Computed values

With rev-vdW-DF2, we obtain for rhombohedral SnGe6Se3Te4 (#160) a ΔE_f of -0.18 eV atom⁻¹. With MACE-MPA-0 (machine-learned potential), we obtain for HgIn2O4 (Fd-3m) a ΔE_f of -1.36 eV atom⁻¹. With HSE06 hybrid DFT, we obtain for tetragonal ZrCoNi6 (#123) a ΔE_f of -0.21 eV atom⁻¹. Calculations on BaSrMnZn2As2O2 (I4mm) with r2SCAN meta-GGA yield a ΔE_f of -1.59 eV atom⁻¹. With HSE06 hybrid DFT, we obtain for tetragonal CsRbAg2Br6 (#119) a density of electronic states g(E) within roughly 0.4 eV on either side of the Fermi level of 0.182 states/eV per atom. Calculations on tetragonal Mo5RuGe2 (#115) with MACE-MPA-0 (machine-learned potential) yield a lowest Γ-point phonon frequency excluding acoustic modes (imaginary reported as negative) of 87.60 cm⁻¹. Calculations on hexagonal FeB (#187) with PBEsol+DMFT yield a largest persistent d-electron local moment in the paramagnet of 0.165 μB, a largest instantaneous d-shell moment m_inst of 1.639 μB and a quasiparticle mass renormalisation of 1.389. With vdW-DF2, we obtain for tetragonal Mn2B (#140) (biaxially strained by +3% in the (001) plane) a density of electronic states g(E) within roughly 0.2 eV on either side of the Fermi level of 0.984 states/eV per atom, a strain energy E_s of 23.73 meV per atom and a mean in-plane stress (negative in compression) of 13.72 GPa.